First-principles data

| Compound | Space group | Case | Theory | Remark | Result | experiment |
|---|---|---|---|---|---|---|
| orthorhombic Al2B3In2N7 | Imm2 | - | r²SCAN | doubtful: two programs disagree under PBEsol | hole conductivity effective mass (directional harmonic mean) 0.741 m_0 | - |
| tetragonal CdPbSe4Zn | I-4 | - | PBEsol | doubtful: the gap is so narrow that the bands may be inverted | hole conductivity effective mass (directional harmonic mean) 0.132 m_0 | - |
| hexagonal CaSSeZn | P63mc | - | r²SCAN | - | hole conductivity effective mass (directional harmonic mean) 0.499 m_0 | - |
| cubic C2N4Si | Pn-3m | - | HSE06 | doubtful | hole conductivity effective mass (directional harmonic mean) 0.840 m_0 | - |
| NaInS2 | I-42d | - | r²SCAN | - | hole conductivity effective mass (directional harmonic mean) 0.722 m_0 | - |
| rhombohedral Lu3O6Y | R-3 | fixed Lu3ScO6 cell | r²SCAN | doubtful | hole conductivity effective mass (directional harmonic mean) 1.803 m_0 | - |
| orthorhombic ordered K1.75Na0.25O | Imm2 | - | LDA | doubtful | hole conductivity effective mass (directional harmonic mean) 4.499 m_0 | - |
| monoclinic SnTe4Y2 | Cm | - | r²SCAN | - | hole conductivity effective mass (directional harmonic mean) 0.873 m_0 | - |
| rhombohedral ordered Mg0.25Cd0.25Zn0.5O | R3m | ε_biax = +3% in the (11-20) plane | LDA | - | hole conductivity effective mass (directional harmonic mean) 0.438 m_0; strain energy 14.64 meV per atom; avg. in-plane stress (+ = tension) 6.458 GPa | - |
| rhombohedral Al5Ga2Sb7 | R3m | ε_biax = +1% in the (0001) plane | r²SCAN | - | hole conductivity effective mass (directional harmonic mean) 0.158 m_0; strain energy 2.207 meV per atom; avg. in-plane stress (+ = tension) 1.204 GPa | - |
| H2GaCl5 | P1 | - | rev-vdW-DF2 | doubtful | hole conductivity effective mass (directional harmonic mean) 2.185 m_0 | - |
| monoclinic SSe2 | P21 | ε_biax = -3.6% in the (001) plane | MN15-L | - | hole conductivity effective mass (directional harmonic mean) 1.095 m_0 | - |
| tetragonal Al2CaTe4 | I422 | ε_biax = +1% in the (110) plane | HSE06 | doubtful | hole conductivity effective mass (directional harmonic mean) 0.483 m_0 | - |
| monoclinic ordered Cs2Zn0.5Cd0.5SbH | Pm | - | PBEsol | doubtful | hole conductivity effective mass (directional harmonic mean) 0.388 m_0 | - |
| trigonal Br6CsPSn | P312 | - | PBEsol | doubtful | hole conductivity effective mass (directional harmonic mean) 4.500 m_0 | - |
| tetragonal AgCd2InS4 | I-42m | - | PBEsol | - | hole conductivity effective mass (directional harmonic mean) 0.248 m_0; Hill shear modulus 16.77 GPa; Young's modulus (Voigt–Reuss–Hill average) 46.17 GPa; C11 74.75 GPa; C12 56.35 GPa | - |
| cubic ordered RbMg0.5Cd0.5F3 | Fm-3m | ε_biax = -1% in the (001) plane | PBEsol+D3 | doubtful | hole conductivity effective mass (directional harmonic mean) 2.748 m_0 | - |
| triclinic C20H13Br2P | P-1 | - | HSE06+D3 | doubtful | hole conductivity effective mass (directional harmonic mean) 6.700 m_0 | - |
| CdI2-type S2Si | P-3m1 | - | r2SCAN-L | doubtful | hole conductivity effective mass (directional harmonic mean) 0.517 m_0 | - |
| MgSn2I6 | C2/m | - | GLLB-SC | - | hole conductivity effective mass (directional harmonic mean) 1.106 m_0 | - |
| rhombohedral CdO3Sn | R32 | fixed ZnSnO3 cell | PBEsol | - | hole conductivity effective mass (directional harmonic mean) 1.275 m_0 | - |
| monoclinic ordered Sn0.5Ge0.5O2 | Cm | - | optPBE-vdW | doubtful | hole conductivity effective mass (directional harmonic mean) 8.175 m_0 | - |
| alpha-B | R-3m | +1.6% strain applied along the [11-20] axis | PBEsol | - | hole conductivity effective mass (directional harmonic mean) 0.285 m_0; strain energy 1.964 meV per atom; applied uniaxial stress (σ > 0 for tension) 6.354 GPa | unstrained B (β-rhombohedral, R-3m): hole mass 1.8 m_e |
| rhombohedral C2GaKO6 | R-3 | - | HSE06 | doubtful | hole conductivity effective mass (directional harmonic mean) 4.140 m_0 | - |